First-principles data

## K2NaBrF2 in P4/mmm
r²SCAN results
calculated bandgap: 5.5 eV

## SrSn3Br8 in R-3m
HSE results
calculated bandgap: 2.9 eV

## Sr2FePaO6 in Fm-3m
HSE results
calculated bandgap: 3.6 eV

## FeCoAl in P3m1
HSE results
calculated bandgap: 0.0 eV